Simulation summary

Crystal & Symmetry & Case & Method & Remark & Harmonic mean of the directional hole effective masses [m_e] \\
\hline
Zn2GaAl3O8 & Cm & +2.4% biaxial strain in the (100) plane, other dimensions held & DFT (LDA) & doubtful & 1.600 \\
Al1 Ga1 O6 Sc2 & No. 8 & at 2.5 gigapascals & DFT (PBE) & doubtful & 2.873 \\
KLiTa2O6 & R3 & +2.4% biaxial strain in the (0001) plane & rev-vdW-DF2 & - & 1.591 \\
Cd1 Hg1 Mg3 Se5 & No. 44 & - & DFT (PBE) & - & 0.367 \\